Calculated properties

- tetragonal LaCeS₂F₂ [P4mm]: r2SCAN EFG tensor eigenvalue Vzz for La 1.57 ×10²¹ V/m², electric field gradient asymmetry η at the lanthanum nucleus 0.40, La quadrupolar coupling constant CQ (absolute value) 7.82 MHz, max. NQR freq. (La) 1.65 MHz, EFG tensor eigenvalue Vzz for F 1.09 ×10²¹ V/m², electric field gradient asymmetry η at the fluorine nucleus 0.37
- monoclinic C₁₆H₁₆N₂ [P2₁/c]: r2SCAN+rVV10 C 2p electron count per atom (filled states) 2.9, DOS-weighted average of E − E_VBM over occupied C 2p states -4.61 eV, H 1s electron count per atom (filled states) 0.7, DOS-weighted average of E − E_VBM over occupied H 1s states -5.31 eV, N 2p electron count per atom (filled states) 3.3, DOS-weighted average of E − E_VBM over occupied N 2p states -3.74 eV